Simulation summary

polar orthorhombic ZrO2, platinum at the zirconium position, 1-in-16 replacement
functional: DFT-LDA
remark: doubtful: it includes the strain energy of another functional's geometry
energy of substitution: 9.98 eV

rhombohedral Cs5CuSb2 (space group R-3m), (11-20) facet, 6.3-Å-thick slab
functional: HSE06 hybrid DFT
calculated E_g: 0.56 eV

tetragonal Y2CuGa (space group P4/mmm), (110) facet, 12.1-Å-thick slab
functional: HSE06 hybrid DFT
work function Φ: 3.48 eV

orthorhombic AuSnSb2 (space group Cmmm), (100) facet, 11.8-Å-thick slab
functional: WC
mean density of states in a window of roughly ±0.2 eV centred on E_F: 0.526 states/eV per atom

Ca3Mg4Y2, (0001) slab, film thickness ~10 Å, plane indexed on the ordered lattice, Na replacing the outermost Ca atoms
functional: r²SCAN-L
work function Φ: 2.69 eV

LiYbW2O8 (space group P2/c), neutral Yb vacancy, 48-atom cell
functional: DFT (PBEsol)
remark: doubtful
mean density of states in a window of roughly ±0.4 eV centred on E_F: 1.232 states/eV per atom

orthorhombic ordered Mg0.4Cd0.2Zn0.4Se (space group Imm2), (100) facet, 6.2-Å-thick slab
functional: N12
electron affinity (EA): 3.39 eV

orthorhombic InGa2P2Sb (space group Imm2)
functional: SevenNet-0 (machine-learned potential)
Voigt–Reuss–Hill shear modulus: 19.96 GPa
Hill-averaged Young's modulus: 53.09 GPa
Poisson's ratio (Voigt–Reuss–Hill average): 0.330
Vickers hardness H_V from an empirical formula: 3.014 GPa
v_L (polycrystal): 4.045 km/s
polycrystalline transverse sound velocity: 2.038 km/s